Relaxed structures from a DFT study of a Ga vacancy near the interface of pseudomorphic Al0.5Ga0.5N on GaN(0001)

They can include metastable forms and reference structures, such as a clean host or a free molecule. Learned potentials proposed many of the starting structures, and made any amorphous part.

A periodic cell (Al80Ga239N320, charge +4, net moment 1 μB), relaxed in HSE06:
639
Lattice="12.7344 11.0283 0 -12.7344 11.0283 0 0 0 25.6158" pbc="T T T"
N -9.55 12.602 0.588
N 0.013 1.846 0.734
N -4.761 4.592 0.674
N -1.541 4.597 0.736
N -6.365 7.338 0.67
N -3.175 7.345 0.719
N -0.007 7.354 0.678
N 3.164 7.397 0.712
N 6.371 7.354 0.663
N -11.145 10.091 0.717
N -7.95 10.087 0.669
N -4.77 10.088 0.707
N -1.602 10.112 0.669
N 1.574 10.132 0.712
N 4.778 10.119 0.672
N 7.977 10.124 0.71
N 11.144 10.11 0.673
N -6.363 12.841 0.695
N -3.191 12.868 0.669
N -0.005 12.878 0.713
N 3.181 12.87 0.671
N 6.376 12.872 0.716
N 9.561 12.872 0.678
N -4.778 15.636 0.659
N -1.581 15.634 0.707
N 1.593 15.624 0.67
N 4.784 15.623 0.715
N -3.188 18.383 0.715
N -0.005 18.374 0.669
N 3.187 18.376 0.715
N 1.772 4.555 0.884
Ga -3.183 3.676 1.331
Ga -4.778 6.423 1.328
Ga -9.547 9.174 1.334
Ga -6.361 9.157 1.321
Ga -3.171 9.178 1.341
Ga -0.021 9.218 1.331
Ga 9.561 9.198 1.341
Ga 3.166 9.292 1.347
Ga 6.388 9.262 1.33
Ga -11.186 11.908 1.349
Ga -7.927 11.894 1.335
Ga -4.723 11.89 1.338
Ga -1.587 11.946 1.325
Ga 11.126 11.937 1.334
Ga 1.591 11.979 1.341
Ga 4.774 11.974 1.328
Ga 7.969 11.97 1.342
Ga -3.123 14.694 1.325
Ga 0.018 14.714 1.339
Ga 3.183 14.708 1.325
Ga 6.378 14.713 1.34
Ga -4.764 17.475 1.343
Ga -1.584 17.469 1.339
Ga 1.588 17.455 1.324
Ga 4.781 17.456 1.338
Ga -0.017 20.198 1.322
Ga -0.022 3.638 1.417
Ga -1.597 6.436 1.358
Ga 1.562 6.567 1.393
Ga 4.769 6.823 1.449
Ga -6.042 14.513 1.432
N 2.971 4.297 1.538
N 3.005 4.123 2.788
N -3.203 3.675 3.289
N -0.059 3.666 3.336
N -4.782 6.432 3.288
N -1.603 6.442 3.308
N 1.551 6.507 3.31
N 4.769 6.486 3.292
N -9.557 9.195 3.295
N -6.362 9.183 3.281
N -3.188 9.198 3.295
N -0.017 9.218 3.287
N 3.177 9.213 3.294
N 6.359 9.201 3.282
N 9.541 9.192 3.294
N -11.173 11.943 3.297
N -7.956 11.942 3.283
N 11.133 11.943 3.293
N -4.79 11.955 3.287
N -1.607 11.96 3.283
N 1.585 11.962 3.294
N 4.768 11.955 3.286
N 7.955 11.953 3.295
N -6.391 14.701 3.266
N -3.207 14.709 3.278
N -0.01 14.712 3.292
N 3.174 14.709 3.285
N 6.36 14.709 3.294
N -4.791 17.466 3.288
N -1.604 17.461 3.292
N 1.581 17.462 3.285
N 4.772 17.465 3.294
N -0.024 20.208 3.283
Ga 4.796 4.652 3.844
Ga -4.793 4.597 3.938
Ga 1.426 4.687 3.933
Ga -6.37 7.337 3.936
Ga -3.206 7.36 3.939
Ga -11.177 10.046 3.941
Ga -7.944 10.042 3.944
Ga -4.777 10.102 3.938
Ga -1.608 10.131 3.94
Ga 1.573 10.137 3.94
Ga 4.772 10.135 3.943
Ga 7.96 10.125 3.937
Ga 11.128 10.107 3.941
Ga -3.186 12.871 3.938
Ga -0.008 12.877 3.932
Ga 3.178 12.879 3.935
Ga 6.36 12.875 3.933
Ga 9.538 12.87 3.941
Ga -1.593 15.627 3.934
Ga 1.587 15.625 3.933
Ga 4.766 15.623 3.93
Ga -3.178 18.39 3.937
Ga -0.009 18.367 3.936
Ga 3.176 18.365 3.931
Ga -0.041 1.828 3.972
Ga -1.656 4.61 3.958
Ga -0.06 7.41 3.963
Ga 3.143 7.408 3.977
Ga 6.402 7.396 3.966
Ga -9.567 12.526 4.036
Ga -6.367 12.838 3.966
Ga -4.752 15.653 3.957
N 1.583 4.598 5.845
N 4.735 4.586 5.779
N -0.012 1.836 5.904
N -4.784 4.598 5.889
N -1.606 4.602 5.9
N -6.376 7.356 5.887
N -3.196 7.359 5.889
N -0.016 7.362 5.9
N 3.17 7.36 5.896
N 6.355 7.352 5.892
N -11.152 10.11 5.885
N -7.968 10.113 5.885
N -4.787 10.116 5.886
N -1.603 10.117 5.889
N 1.582 10.114 5.888
N 4.768 10.112 5.888
N 7.949 10.109 5.887
N 11.133 10.109 5.89
N -9.563 12.861 5.881
N -6.38 12.869 5.888
N -3.197 12.872 5.884
N -0.011 12.87 5.884
N 3.176 12.869 5.887
N 6.359 12.868 5.886
N 9.542 12.869 5.891
N -4.797 15.626 5.883
N -1.609 15.624 5.883
N 1.581 15.626 5.885
N 4.766 15.626 5.884
N -3.196 18.38 5.885
N -0.01 18.38 5.886
N 3.174 18.383 5.883
Ga -3.202 3.676 6.541
Ga -0.024 3.676 6.538
Ga 3.163 3.686 6.51
Ga -4.786 6.434 6.534
Ga -1.612 6.441 6.545
Ga 1.573 6.448 6.537
Ga 4.76 6.436 6.517
Ga -9.561 9.181 6.537
Ga -6.369 9.184 6.537
Ga -3.192 9.194 6.535
Ga -0.011 9.206 6.542
Ga 3.174 9.211 6.544
Ga 6.357 9.202 6.541
Ga 9.539 9.191 6.535
Ga -4.773 11.945 6.54
Ga 11.119 11.942 6.544
Ga -1.597 11.954 6.533
Ga 1.583 11.957 6.532
Ga 4.768 11.957 6.532
Ga 7.946 11.951 6.533
Ga -6.389 14.709 6.515
Ga -3.19 14.704 6.535
Ga -0.009 14.707 6.529
Ga 3.176 14.708 6.528
Ga 6.356 14.707 6.531
Ga -4.779 17.468 6.541
Ga -1.601 17.461 6.533
Ga 1.584 17.46 6.53
Ga 4.767 17.459 6.53
Ga -0.017 20.211 6.537
Ga -11.183 11.931 6.562
Ga -7.946 11.933 6.559
N 3.175 3.676 8.449
N -3.191 3.676 8.487
N -0.004 3.679 8.48
N -4.782 6.435 8.483
N -1.6 6.436 8.491
N 1.583 6.43 8.475
N 4.764 6.423 8.462
N -9.558 9.193 8.484
N -6.375 9.194 8.482
N -3.193 9.194 8.485
N -0.007 9.194 8.486
N 3.176 9.191 8.487
N 6.358 9.189 8.484
N 9.542 9.19 8.485
N -11.15 11.948 8.492
N -7.968 11.95 8.485
N 1.583 11.949 8.483
N 4.768 11.948 8.481
N 7.951 11.946 8.485
N 11.135 11.948 8.488
N -4.787 11.952 8.484
N -1.602 11.951 8.481
N -6.388 14.71 8.46
N -3.198 14.707 8.479
N -0.011 14.707 8.481
N 3.176 14.706 8.479
N 6.36 14.705 8.483
N -4.785 17.462 8.481
N -1.602 17.462 8.482
N 1.584 17.464 8.479
N 4.768 17.463 8.482
N -0.007 20.22 8.483
Ga -0.014 1.84 9.133
Ga -4.784 4.597 9.125
Ga -1.603 4.597 9.13
Ga 1.584 4.597 9.124
Ga 4.761 4.595 9.125
Ga -6.374 7.352 9.124
Ga -3.196 7.355 9.13
Ga -0.009 7.357 9.127
Ga 3.175 7.352 9.123
Ga 6.358 7.352 9.121
Ga -11.152 10.102 9.134
Ga -7.965 10.104 9.13
Ga -4.784 10.11 9.129
Ga -1.6 10.114 9.126
Ga 1.582 10.114 9.13
Ga 4.769 10.114 9.127
Ga 7.95 10.11 9.129
Ga 11.135 10.108 9.128
Ga -9.559 12.871 9.127
Ga -6.374 12.872 9.127
Ga -3.189 12.869 9.126
Ga -0.008 12.869 9.125
Ga 3.178 12.87 9.121
Ga 6.358 12.868 9.126
Ga 9.541 12.867 9.128
Ga -4.786 15.625 9.12
Ga -1.601 15.624 9.125
Ga 1.585 15.624 9.12
Ga 4.767 15.623 9.123
Ga -3.191 18.381 9.129
Ga -0.006 18.379 9.123
Ga 3.175 18.377 9.125
N -0.007 1.838 11.082
N -4.778 4.597 11.075
N -1.597 4.593 11.081
N 1.592 4.595 11.071
N 4.764 4.593 11.074
N 3.177 7.348 11.075
N -6.37 7.355 11.074
N -3.191 7.352 11.082
N 0 7.353 11.076
N 6.36 7.351 11.07
N -11.15 10.109 11.083
N -7.962 10.113 11.076
N -4.784 10.11 11.081
N -1.595 10.111 11.075
N 1.585 10.108 11.082
N 4.772 10.11 11.076
N 7.95 10.107 11.081
N 11.139 10.11 11.076
N -9.554 12.872 11.072
N -6.377 12.869 11.077
N -3.188 12.869 11.074
N -0.008 12.865 11.078
N 3.181 12.868 11.073
N 6.36 12.865 11.079
N 9.548 12.867 11.077
N -4.784 15.623 11.069
N -1.602 15.622 11.078
N 1.588 15.625 11.071
N 4.768 15.623 11.078
N -3.194 18.378 11.08
N -0.004 18.382 11.073
N 3.176 18.38 11.078
Ga -3.191 3.675 11.723
Ga -0.003 3.679 11.715
Ga 3.176 3.676 11.729
Ga -4.783 6.432 11.722
Ga -1.595 6.435 11.712
Ga 1.586 6.432 11.724
Ga 4.771 6.434 11.713
Ga -9.554 9.19 11.713
Ga -6.374 9.188 11.723
Ga -3.186 9.192 11.712
Ga -0.007 9.19 11.723
Ga 3.181 9.191 11.711
Ga 6.359 9.188 11.722
Ga 9.547 9.191 11.712
Ga -11.146 11.949 11.714
Ga -7.966 11.947 11.724
Ga -4.779 11.95 11.712
Ga -1.598 11.947 11.721
Ga 1.589 11.95 11.71
Ga 4.768 11.948 11.721
Ga 7.954 11.948 11.712
Ga 11.134 11.946 11.724
Ga -6.372 14.707 11.714
Ga -3.192 14.704 11.721
Ga -0.003 14.706 11.708
Ga 3.177 14.704 11.719
Ga 6.364 14.706 11.71
Ga -4.785 17.46 11.721
Ga -1.595 17.462 11.71
Ga 1.585 17.459 11.719
Ga 4.773 17.462 11.709
Ga -0.008 20.216 11.723
N -3.214 3.659 13.687
N 0.031 3.695 13.666
N 3.153 3.659 13.692
N -4.806 6.416 13.686
N 1.562 6.414 13.689
N 4.803 6.448 13.666
N -1.562 6.45 13.663
N -9.522 9.208 13.663
N -6.399 9.173 13.686
N -3.155 9.208 13.663
N -0.032 9.172 13.687
N 3.212 9.205 13.664
N 6.335 9.17 13.687
N 9.579 9.208 13.663
N -7.992 11.932 13.689
N -1.624 11.93 13.685
N 4.744 11.929 13.685
N 11.112 11.93 13.687
N -11.112 11.967 13.665
N -4.749 11.966 13.663
N 1.621 11.964 13.662
N 7.988 11.965 13.663
N -6.341 14.723 13.666
N -3.218 14.688 13.685
N 0.028 14.722 13.659
N 3.152 14.687 13.683
N 6.397 14.722 13.661
N -4.81 17.443 13.687
N 1.56 17.444 13.683
N -1.564 17.479 13.661
N 4.805 17.479 13.66
N -0.032 20.202 13.686
Ga 0 1.839 14.282
Al -4.778 4.594 14.267
Ga -1.592 4.597 14.282
Al 1.589 4.595 14.274
Ga 4.776 4.597 14.289
Al -6.37 7.35 14.266
Ga -3.182 7.353 14.281
Al -0.003 7.351 14.269
Ga 3.185 7.354 14.285
Al 6.363 7.351 14.271
Ga -11.142 10.11 14.28
Al -7.961 10.107 14.266
Ga -4.774 10.109 14.279
Al -1.594 10.108 14.267
Ga 1.592 10.111 14.28
Al 4.772 10.109 14.267
Ga 7.96 10.111 14.28
Al 11.14 10.109 14.268
Al -9.554 12.866 14.273
Ga -6.366 12.868 14.284
Al -3.186 12.865 14.265
Ga 0.001 12.868 14.278
Al 3.181 12.866 14.265
Ga 6.368 12.868 14.28
Al 9.548 12.866 14.268
Al -4.779 15.623 14.27
Ga -1.59 15.625 14.277
Al 1.59 15.622 14.264
Ga 4.777 15.624 14.278
Ga -3.182 18.382 14.279
Al -0.002 18.379 14.265
Ga 3.185 18.38 14.278
N 0.03 1.855 16.242
N -4.804 4.575 16.164
N -1.56 4.611 16.242
N 1.563 4.575 16.175
N -6.397 7.331 16.162
N -0.03 7.332 16.167
N 6.333 7.332 16.172
N -3.151 7.366 16.241
N 3.215 7.367 16.249
N -11.113 10.126 16.239
N -7.99 10.089 16.163
N -4.744 10.123 16.238
N -1.622 10.089 16.164
N 1.621 10.124 16.24
N 4.743 10.091 16.165
N 7.988 10.126 16.239
N 11.111 10.092 16.165
N -9.582 12.849 16.174
N -3.214 12.846 16.162
N 3.153 12.847 16.162
N 9.521 12.848 16.166
N -6.337 12.884 16.247
N 0.03 12.882 16.237
N 6.397 12.882 16.238
N -4.809 15.603 16.171
N -1.562 15.639 16.236
N 1.561 15.604 16.16
N 4.806 15.639 16.236
N -3.154 18.397 16.238
N -0.031 18.361 16.161
N 3.214 18.395 16.236
N 4.804 4.611 16.255
Ga -3.191 3.671 16.805
Al 0.004 3.677 16.802
Ga 3.175 3.67 16.811
Ga -4.782 6.425 16.802
Al -1.585 6.434 16.804
Ga 1.581 6.429 16.805
Al 4.781 6.437 16.809
Al -9.545 9.189 16.795
Ga -6.373 9.18 16.799
Al -3.175 9.19 16.797
Ga -0.007 9.184 16.804
Al 3.19 9.196 16.799
Ga 6.359 9.19 16.801
Al 9.557 9.195 16.797
Al -11.14 11.947 16.8
Ga -7.966 11.936 16.799
Al -4.764 11.946 16.794
Ga -1.597 11.94 16.799
Ga 4.768 11.945 16.801
Ga 11.134 11.942 16.804
Al 1.599 11.951 16.796
Al 7.966 11.952 16.799
Al -6.36 14.707 16.805
Ga -3.187 14.697 16.798
Al 0.008 14.707 16.794
Ga 3.177 14.699 16.799
Al 6.374 14.707 16.798
Ga -4.78 17.458 16.8
Al -1.584 17.464 16.795
Ga 1.584 17.454 16.799
Al 4.782 17.462 16.796
Ga -0.009 20.211 16.8
N 0.038 3.695 18.702
N -1.55 6.448 18.705
N 4.811 6.449 18.724
N -9.515 9.205 18.692
N -3.143 9.205 18.696
N 3.221 9.211 18.7
N 9.589 9.212 18.696
N -11.109 11.964 18.701
N -4.733 11.961 18.693
N 1.63 11.967 18.694
N 7.999 11.969 18.697
N -6.332 14.725 18.719
N 0.039 14.723 18.692
N 6.407 14.724 18.695
N -1.554 17.48 18.694
N 4.814 17.479 18.693
N -3.207 3.658 18.77
N 3.159 3.657 18.795
N -4.801 6.412 18.765
N 1.563 6.414 18.774
N -6.393 9.167 18.762
N -0.026 9.168 18.77
N 6.34 9.175 18.766
N -7.986 11.922 18.767
N -1.617 11.926 18.763
N 4.748 11.93 18.764
N 11.117 11.931 18.77
N -3.208 14.683 18.762
N 3.157 14.686 18.761
N -4.801 17.445 18.766
N 1.563 17.442 18.761
N -0.03 20.198 18.763
Ga 0.008 1.844 19.332
Al -4.775 4.59 19.328
Ga -1.579 4.597 19.337
Al 1.579 4.595 19.325
Ga 4.789 4.599 19.328
Al -6.368 7.342 19.323
Al -0.004 7.349 19.334
Ga -3.172 7.352 19.327
Ga 3.183 7.366 19.323
Al 6.376 7.359 19.32
Ga -11.133 10.104 19.32
Al -7.96 10.091 19.318
Ga -4.761 10.104 19.32
Al -1.593 10.104 19.325
Ga 1.6 10.119 19.325
Al 4.775 10.112 19.325
Ga 7.974 10.119 19.323
Al 11.143 10.107 19.326
Al -9.554 12.846 19.317
Ga -6.349 12.853 19.308
Al -3.179 12.86 19.321
Ga 0.013 12.872 19.322
Al 3.183 12.865 19.324
Ga 6.379 12.873 19.325
Al 9.55 12.865 19.329
Al -4.762 15.625 19.316
Ga -1.574 15.628 19.32
Al 1.593 15.619 19.322
Ga 4.788 15.626 19.324
Ga -3.165 18.389 19.321
Al 0 18.375 19.323
Ga 3.196 18.378 19.322
N -4.799 4.572 21.226
N 1.555 4.578 21.235
N -6.394 7.324 21.221
N -0.023 7.326 21.241
N 6.348 7.344 21.223
N -7.987 10.075 21.216
N -1.619 10.085 21.224
N 4.746 10.092 21.226
N 11.115 10.092 21.225
N -9.581 12.824 21.226
N -3.209 12.843 21.221
N 3.154 12.848 21.221
N 9.525 12.848 21.229
N -4.787 15.608 21.218
N 1.564 15.602 21.219
N -0.03 18.358 21.22
N 0.038 1.864 21.309
N -1.545 4.607 21.314
N -3.143 7.362 21.295
N 3.206 7.378 21.304
N -11.108 10.116 21.289
N -4.736 10.116 21.29
N 1.624 10.131 21.295
N 7.998 10.132 21.294
N -6.321 12.865 21.283
N 0.035 12.885 21.289
N 6.405 12.885 21.293
N -1.552 15.642 21.29
N 4.814 15.638 21.29
N -3.146 18.401 21.292
N 3.22 18.392 21.29
N 4.813 4.61 21.383
Ga 3.132 3.633 21.789
Al 4.787 6.494 21.807
Al -9.542 9.181 21.849
Ga -6.367 9.169 21.845
Ga 6.369 9.206 21.847
Al -11.148 11.927 21.843
Ga -7.95 11.914 21.824
Al -4.748 11.931 21.842
Ga -1.588 11.938 21.847
Ga 4.771 11.952 21.849
Al -6.301 14.674 21.797
Ga -3.166 14.693 21.843
Al 0.017 14.708 21.849
Ga 3.182 14.701 21.849
Ga -4.767 17.464 21.841
Al -1.578 17.465 21.849
Ga 1.589 17.452 21.848
Ga -0.007 20.205 21.848
Ga -3.186 3.67 21.859
Al 0.012 3.679 21.886
Ga -4.778 6.422 21.852
Al -1.583 6.432 21.862
Ga 1.582 6.426 21.867
Al -3.169 9.183 21.85
Ga -0.004 9.188 21.851
Al 3.189 9.213 21.851
Al 9.564 9.198 21.851
Ga 11.136 11.942 21.855
Al 1.602 11.958 21.85
Al 7.971 11.958 21.854
Al 6.379 14.708 21.854
Al 4.786 17.458 21.852
N -11.107 11.956 23.744
N -4.727 11.958 23.749
N -6.298 14.703 23.742
N 0.042 14.726 23.75
N 3.172 3.631 23.833
N -3.192 3.66 23.828
N 0.095 3.709 23.82
N -4.798 6.41 23.817
N -1.543 6.448 23.765
N 4.813 6.473 23.756
N -9.511 9.206 23.753
N -6.391 9.16 23.812
N -3.138 9.202 23.752
N -0.024 9.164 23.821
N 3.223 9.218 23.757
N 6.339 9.175 23.819
N 9.592 9.213 23.754
N -7.969 11.91 23.794
N -1.618 11.925 23.814
N 4.748 11.934 23.816
N 11.123 11.933 23.825
N 1.631 11.973 23.752
N 8.005 11.974 23.755
N -3.21 14.683 23.815
N 3.157 14.687 23.814
N 6.415 14.727 23.755
N -4.807 17.442 23.816
N 1.561 17.441 23.814
N -1.555 17.483 23.751
N 4.816 17.479 23.752
N -0.032 20.196 23.816
Ga 4.796 4.59 23.867
N 1.58 6.388 23.868
Al -9.538 12.82 24.315
Ga -6.347 12.833 24.338
Ga 0.015 1.833 24.382
Al -4.767 4.592 24.387
Ga -1.569 4.6 24.39
Al 1.659 4.581 24.432
Al -6.364 7.337 24.382
Ga -3.175 7.349 24.376
Al -0.004 7.351 24.386
Ga 3.18 7.384 24.36
Al 6.387 7.366 24.365
Ga -11.135 10.094 24.367
Al -7.952 10.082 24.374
Ga -4.76 10.092 24.362
Al -1.591 10.106 24.38
Ga 1.592 10.129 24.368
Al 4.78 10.124 24.379
Ga 7.977 10.125 24.367
Al 11.147 10.108 24.384
Al -3.173 12.859 24.374
Ga 0.01 12.875 24.371
Al 3.186 12.872 24.383
Ga 6.38 12.877 24.375
Al 9.557 12.868 24.39
Al -4.751 15.63 24.359
Ga -1.57 15.63 24.363
Al 1.597 15.622 24.382
Ga 4.788 15.624 24.375
Ga -3.164 18.391 24.371
Al 0.003 18.374 24.381
Ga 3.194 18.372 24.372
